Crystal & Symmetry & System & Functional & Result \\
\hline
Nb4 Ru1(110) & C2/m, monoclinic & 12.7 Å thin film & r²SCAN & mean distance to the nearest neighbour 2.644 Å; distance between the film's outermost nuclei 11.50 Å; shortest distance between two atoms 2.554 Å \\
Ga5 In3 S4 Se4 & Pm, monoclinic & sheet, 2 ML & r²SCAN+D3(BJ) & mean distance to the nearest neighbour 2.416 Å; height between the outermost atoms 13.47 Å; mean spacing of the layers 8.141 Å \\
S1 Se1 Sn2 & Pmc2$_1$, orthorhombic & sheet, 3 ML & r²SCAN+rVV10 & mean distance to the nearest neighbour 2.657 Å; height between the outermost atoms 14.31 Å; mean spacing of the layers 5.689 Å \\
Pt1 S2 & R-3m, rhombohedral & sheet, 3 ML & HSE06+D3 & mean distance to the nearest neighbour 2.369 Å; height between the outermost atoms 13.24 Å; mean spacing of the layers 5.399 Å \\
La4Pd2Ag5 & P2/m & (100) surface, 14.8 Å film & r²SCAN & mean distance to the nearest neighbour 2.852 Å; distance between the film's outermost nuclei 14.25 Å; shortest distance between two atoms 2.700 Å \\
Ru2PtGa3 & P4/mmm & (110) surface, 8.6 Å film & r²SCAN & mean distance to the nearest neighbour 2.553 Å; distance between the film's outermost nuclei 6.679 Å; shortest distance between two atoms 2.485 Å \\
Au4 In2 Sb1(11-20) & R-3m, rhombohedral & 7.2 Å thin film & GGA-PBEsol & mean distance to the nearest neighbour 2.701 Å; distance between the film's outermost nuclei 6.007 Å; shortest distance between two atoms 2.679 Å \\
Pt3 Rh5(110) & P4/mmm, tetragonal & 5.7 Å thin film & r²SCAN & mean distance to the nearest neighbour 2.647 Å; distance between the film's outermost nuclei 3.757 Å; shortest distance between two atoms 2.610 Å \\
Pd1 Rh2(100) & I4/mmm, tetragonal & 5.4 Å thin film & r²SCAN & mean distance to the nearest neighbour 2.590 Å; distance between the film's outermost nuclei 3.893 Å; shortest distance between two atoms 2.551 Å \\
Nb2 Ta5(001) & I4/mmm, tetragonal & 11.5 Å thin film & r²SCAN & mean distance to the nearest neighbour 2.807 Å; distance between the film's outermost nuclei 9.652 Å; shortest distance between two atoms 2.762 Å \\
double perovskite Ba$_2$YMoO$_6$(110) & - & 11.8 Å thin film & r²SCAN & mean distance to the nearest neighbour 2.141 Å; distance between the film's outermost nuclei 11.23 Å; shortest distance between two atoms 1.782 Å \\
Co1 Ga1 Li1 Ta1(110) & F-43m, cubic & 6.2 Å thin film & r²SCAN & mean distance to the nearest neighbour 2.451 Å; distance between the film's outermost nuclei 6.660 Å; shortest distance between two atoms 2.366 Å \\